DFT (PBEsol) predicts that hexagonal ordered Ta₀.₅Nb₀.₅C (#174) (+2.4% biaxial strain in the (0001) plane) has a lattice strain Δd/d0 of the (0001) planes of -1.977 %.
r2SCAN meta-GGA predicts that trigonal ordered CdS₀.₂₅Se₀.₅Te₀.₂₅ (#156) (-1.5% biaxial strain in the (0001) plane) has a lattice strain Δd/d0 of the (0001) planes of 1.329 %.